First-principles data

Within PBEsol, OsO2 (P42/mnm) is found to have a calculated electronic band gap of 0.00 eV.

Within PBE+D3(BJ), In4Al2Se3S3 (Cm) is found to have a mass density of 4.980 g/cc, an average nearest-neighbor distance ⟨d_NN⟩ of 2.549 Å, a lattice parameter a of 11.27 Å, a unit cell dimension b of 3.894 Å, a unit-cell edge length c of 13.75 Å and a conventional-cell β of 110.8 degrees.

Al3AuCo2CuIn3 (Pm) was studied in PBE, where its formation enthalpy equals -0.15 eV per atom.

the (110) BiIn surface (F-43m) (19.4 Å thick) was studied in RPBE, where its vacuum work function equals 4.02 eV.

Within PBE, the (010) HfO4Si surface (Cmmm) (6.6 Å thick) is found to have an average nearest-neighbor distance ⟨d_NN⟩ of 1.835 Å, an extent of the slab's atomic coordinates along the surface normal of 5.897 Å and a shortest interatomic distance of 1.734 Å.

LaLuO6Y2 (Pm) was studied in PBE0@PBE, where its calculated electronic band gap equals 6.60 eV.

the (010) Al2AsGa2N3 surface (Cm) (6.8 Å thick) was studied in PBE, where its ionization potential (IP) equals 5.15 eV.

the (11-20) α-AlNaO2 surface (7.2 Å thick) was studied in PBEsol, where its ionization potential (IP) equals 4.88 eV.